DFT results

Ca35PdN12Te18 [P1], (110) surface plane by DFT (r2SCAN) -> surface energy σ 0.60 J/m2
ScZn2Ge [P4/mmm], (001) surface plane by r2SCAN+rVV10 -> surface energy σ 1.22 J/m2
FeCo3Al2 [P4/mmm], (001) surface plane by DFT (r2SCAN) -> surface energy σ 2.65 J/m2
CuAlSeS [I2_12_12_1], (011) surface plane by DFT (r2SCAN) -> surface energy σ 0.55 J/m2